ZnAl2SiN4 in I-4, temperature: 300, grain: 20 / DFT-r2SCAN / LTC in the direction of easiest heat flow at 300 K from the phonon Boltzmann equation at the r2SCAN level: 72.85 W/mK / average lattice thermal conductivity κL at 300 K without isotope scattering (Boltzmann transport equation, r2SCAN): 75.52 W/mK / four-phonon contribution to the total scattering rate of heat-carrying phonons at 300 K (BTE, r2SCAN): 2.0 % / phonon mean-free-path at a normalised accumulated thermal conductivity of 0.5 at 300 K (Peierls–Boltzmann equation, r²SCAN): 380.1 nm / lattice thermal conductivity along the a axis at 300 K from the Boltzmann transport equation with r2SCAN: 69.59 W/mK / κph(300 K) parallel to b from the Peierls–Boltzmann equation at the r²SCAN level: 69.59 W/mK
orthorhombic Au2InGaTe4 in I222, No. 23, temperature: 300 / r2SCAN+rVV10 / LTC in the direction of easiest heat flow at 300 K from the phonon Boltzmann equation at the r2SCAN level: 1.51 W/mK / average lattice thermal conductivity κL at 300 K without isotope scattering (Boltzmann transport equation, r2SCAN): 1.21 W/mK / four-phonon contribution to the total scattering rate of heat-carrying phonons at 300 K (BTE, r2SCAN): 18.5 % / phonon mean-free-path at a normalised accumulated thermal conductivity of 0.5 at 300 K (Peierls–Boltzmann equation, r²SCAN): 46.6 nm / lattice thermal conductivity along the a axis at 300 K from the Boltzmann transport equation with r2SCAN: 1.51 W/mK / κph(300 K) parallel to b from the Peierls–Boltzmann equation at the r²SCAN level: 0.60 W/mK